First-principles data

* clean InN (10-10), neutral S atom on N's site, surface cell area 1.61 nm²: r2SCAN+rVV10 mean S–host bond length ⟨d⟩ at a site in the outermost atomic layer 2.52 Å, mean distance from S in the second atomic layer to its bonded host neighbours 2.54 Å, mean distance from S in the third atomic layer to its bonded host neighbours 2.53 Å, mean S–host nearest-neighbor distance in the fourth atomic layer 2.50 Å, mean bond length ⟨d(S–host)⟩ for S at a site in the 6th atomic layer 2.49 Å